{"compound": "aluminum nitride", "system": "Ti–Si defect pair (Ti(Al)–Si(Al)), charge 0, spin 1, about C1 symmetry, nucleus: Al with 4 N at 1.83 to 1.97 Å, 3.14 Å from the atom with the most spin", "method": "PBEsol on HSE06 geometries", "remark": "the isotropic part lacks core polarization", "²⁷Al isotropic hyperfine coupling constant [MHz]": 7.04, "b(²⁷Al) = (A∥ − A_iso)/2 [MHz]": 0.57}
{"compound": "alpha-alumina", "system": "substitutional Ca on the Al site (Ca(Al)), charge +1, spin 1, about C1 symmetry, nucleus: Al with 6 O at 1.80 to 2.12 Å, 2.12 Å from the atom with the most spin", "method": "r2SCAN on HSE06 geometries", "remark": "the isotropic part lacks core polarization", "²⁷Al isotropic hyperfine coupling constant [MHz]": -9.64, "b(²⁷Al) = (A∥ − A_iso)/2 [MHz]": 0.18}